Calculated properties

Q: What does r2SCAN give for Ag_Ni in Hf2TiNi4Si4 in Immm, orthorhombic (substituted fraction x = 1/12)?
A: The unit cell dimension a is 3.840 Å, the unit-cell edge length b is 6.300 Å, the cell length c is 12.57 Å, the average distance from the dopant site to its 10 nearest neighbors is 2.658 Å and the volumetric strain based on volume per atom is 1.964 %.